DFT results

compound  case  theory  remark  (+1/-1) defect level below the bottom of the conduction band [eV]
Cl on O's site in amorphous InGaZnO4 (cooled at 270 K/ps)  mean over sites  HISS  a learned potential made the glass; not checked against measurements; some of its traps are shallow in r2SCAN, and may ionise in a larger cell  -0.12